Simulation summary

Task: estimate the r2SCAN result for Oᵢ diffusion in Nb₂N (space group P3̄1m) (remark: not checked against measurements).
Answer: migration barrier for 3D diffusion without ZPE correction 2.70 eV and 3D migration energy barrier E_m with zero-point correction 2.70 eV